crystal & system & functional & remark & σ(E$_f$) across void-adjacent sites for q = 0 [eV] & σ(E$_f$) across void-adjacent sites for q = -1 [eV] & σ(E$_f$) across void-adjacent sites for q = -2 [eV] \\
\hline
molecule of O$_2$ occupying an interstice in an amorphous oxide of Ga and Zn in the atomic ratio 5:1 & E$_C$ − E$_F$ = 0 eV, reference: O$_2$(g) & HSE06 (relaxed in HSE06) & a learned potential made the glass; not checked against measurements, and a related check on crystals missed; without dispersion & 0.25 & 0.38 & 0.32 \\